We ran r2SCAN meta-GGA on Tl2Cr2VSe6 (C2/m) and found that its volume is 24.5 Å³ per atom.

We ran r2SCAN+rVV10 on AuCoSb$_{6}$ (C2/m) and found that its volume is 25.8 Å³ per atom.